Simulation summary

Task: estimate the r2SCAN meta-GGA result for a sheet of Nb2WMo2S10.
Answer: vacuum work function 6.06 eV

Task: estimate the HSE06 hybrid DFT result for hexagonal Ru3Ge [#194].
Answer: volume per atom 13.5 Å³/atom

Task: estimate the DFT-LDA result for P at the C position (P_{C}) (5-fold site) in monoclinic Mg2C3 [#12] (substitution level 1/24) (remark: doubtful: it includes the strain energy of another functional's geometry).
Answer: ΔE_sub 0.76 eV

Q: What does PET-OMat-S (machine-learned potential) give for the rhombohedral PtNiO2(11-20) surface [#166] (7.1 Å thick) (remark: not the ground state)?
A: The specific surface energy is 1.05 J m-2.